First-principles data

r²SCAN+rVV10 gives a surface Ti atom (bonded to 8 Si, and to Cl of the adsorbate; 0.1 Å above the adsorbate-free surface's top heavy atom; one of 2 alike) beside reacted MoCl5 (split into Cl3Mo (on Si and Ti) and 2 × Cl (on Ti)) on bare C54-TiSi2(001) (coverage 0.64 per nm²) (remark: the thin slab distorts; the surface is metastable, as it has a lower form; may be in another magnetic state; other products may be lower) a Ti-Si bond length (min) of 2.59 angstrom, a largest bond length d(Ti–Si) of 2.83 angstrom and a r(Ti_surf–Cl_ads) of 2.25 angstrom.